First-principles data

According to DFT-PBE, V3Cr13 (Pm-3m) has a volume of 12 Å³ per atom.

At the r2SCAN+rVV10 level, RbOH·3H2O (Amm2) shows a decomposition energy ΔEd (compound minus competing phases) of 16 meV atom⁻¹.

According to r2SCAN+rVV10, RaPbCl6 (R-3) has a decomposition energy per Cl2 released of 0.22 eV per molecule and a first-step weight loss due to Cl2 release of 11.0 %.

At the r2SCAN+U level, U2O5 (Cm) shows a theoretical density of 10.03 g/cm^3 and a decomposition energy ΔEd (compound minus competing phases) of 239 meV atom⁻¹. Experiment gives U2O5 (orthorhombic, Pnma) a density of 8.351 g/cm³.

At the r2SCAN+rVV10 level, NbO(PO4) (P4/nmm) shows a formation enthalpy of -2.7 eV per atom.

At the r2SCAN+rVV10 level, Na4CrO2F3 (C2/m) shows a total magnetic moment per atom of 0.0 μB/atom.

At the DFT-r2SCAN level, Ta3VRe2Al2 (C2) shows a volume of 16 Å³ per atom.

At the DFT-PBEsol level, LiFeP (P4/nmm) shows a total magnetic moment per atom of 0.0 μB/atom.

At the DFT-HSE06 level, LiLaTe2 (R-3m) shows a calculated band-gap energy of 1.6 eV.

At the DFT-PBE level, Ba2Gd3H13 (P1) shows a formation enthalpy of -0.5 eV per atom.

According to DFT-PBE, TaOsSi (Ima2) has a theoretical density of 14.79 g/cm^3, a decomposition energy ΔEd (compound minus competing phases) of 31 meV atom⁻¹, a cohesive energy Ec of 7.55 eV per atom and a density of states at the Fermi level of 0.48 per eV per atom.

According to r2SCAN+rVV10, Cu2PtCl6 (R-3) has a decomposition energy ΔEd (compound minus competing phases) of 19 meV atom⁻¹.

At the r2SCAN+U level, Ba2ScPaO6 (Fm-3m) (spin-unpolarized) shows a formation enthalpy of -3.7 eV per atom.

At the r2SCAN+rVV10 level, (H3O)4K3Li(SO4)4 (P1) shows a calculated band-gap energy of 6.0 eV.

At the r2SCAN+rVV10 level, Cs2Cd3Te4 (P42/mcm) shows a total magnetic moment per atom of 0.0 μB/atom.

According to r2SCAN+rVV10, Tl2HgGeTe4 (I-42m) has a total magnetic moment per atom of 0.0 μB/atom.

At the r2SCAN+D4 level, Bi7Sb (R3m) shows a calculated difference between the minimum direct gap and the fundamental band gap of the freestanding monolayer of 0.00 eV, an ionisation energy of a free-standing layer of 4.36 eV, a vacuum level difference across the freestanding monolayer of 0.15 eV, a calculated bulk-to-monolayer band-gap widening of 1.01 eV and a total magnetic moment per area of an isolated single layer of 0 μB per nm².

At the DFT-r2SCAN level, lanthanum trifluoride (P63/m) shows a theoretical density of 4.93 g/cm^3 and a cohesive energy Ec of 6.10 eV per atom. As measured, LaF3 (P-3c1) has a cohesive energy of 6.13 eV per atom (heats of formation). As measured, LaF3 (hexagonal, P-3c1) has a density of 5.9 g/cm³ (298 K).

According to r2SCAN+D4, Bi2HgO2S2 (C2/m) has a calculated band-gap energy of 2.0 eV.

At the DFT-r2SCAN level, CrV2O7 (C2) shows a theoretical density of 3.48 g/cm^3, a decomposition energy ΔEd (compound minus competing phases) of 59 meV atom⁻¹, a cohesive energy Ec of 5.61 eV per atom and a density of states at the Fermi level of 0.07 per eV per atom.

According to DFT-PBE, Cs2Pd3S4 (Fmmm) has a calculated band-gap energy of 1.3 eV.

At the r2SCAN+rVV10 level, AuTeI (P21/c) shows a formation enthalpy of -0.1 eV per atom.

At the DFT-r2SCAN level, V5Co4Ge4 (P-43m) shows a theoretical density of 7.45 g/cm^3, a decomposition energy ΔEd (compound minus competing phases) of 74 meV atom⁻¹, a cohesive energy Ec of 4.72 eV per atom and a density of states at the Fermi level of 0.41 per eV per atom.

At the PBEsol+DMFT at 600 K, paramagnetic level, Mg2MnO3 (P-3m1) shows a highest DMFT-calculated instantaneous local moment along the quantization axis of 4.85 Bohr magnetons, a largest dynamically screened local magnetic moment along a single axis in the paramagnetic phase (DMFT) of 4.8 Bohr magnetons and an Eg (DMFT, paramagnetic) of 3.9 eV.

At the DFT-r2SCAN level, Mg2CdWN4 (Pc) shows a total magnetic moment per atom of 0.0 μB/atom.

At the DFT-PBE level, β-boric oxide (Cmc21) shows a formation enthalpy of -2.3 eV per atom. Experimentally, B2O3 (amorphous, vitreous) has a formation enthalpy of -1252.2 kJ/mol, or -2.5956 eV/atom (298 K).

At the r2SCAN+rVV10 level, CrTaF7 (Imma) shows a total magnetic moment per atom of 0.0 μB/atom.

At the DFT-PBE level, WCoB (Pnma) shows a bulk modulus of 334 GPa.

According to DFT-PBE, Na4LiAlO4 (C2/c) has a total magnetic moment per atom of 0.0 μB/atom.

According to DFT-r2SCAN, MgFe2Ga2N5 (C2) has a formation enthalpy of -0.4 eV per atom.

At the DFT-r2SCAN level, RbTl2TaS4 (I-42m) shows a volume of 30 Å³ per atom.

At the DFT-r2SCAN level, Mn4Co8Sb3As (Pm-3m) shows a volume of 13 Å³ per atom.